Computed values

Q: What does TM give for BaSr₅N₃H₃ in P31m, trigonal (remark: doubtful: it includes the strain energy of another functional's geometry)?
A: The excess enthalpy over a mechanical mixture of P-3m1 Ba₂NH and P-3m1 Sr₂NH is 1.105 meV atom⁻¹.

Task: estimate the HSE06 hybrid DFT result for Ba₄Sr₂N₃H₃ in C2/m, monoclinic (remark: doubtful: it includes the strain energy of another functional's geometry).
Answer: excess enthalpy over a mechanical mixture of P-3m1 Ba₂NH and P-3m1 Sr₂NH 4.231 meV atom⁻¹